We ran r2SCAN on ordered Al0.2Ga0.8N (space group I4/m) and found that its harmonic mean of the directional hole effective masses is 0.580 mₑ.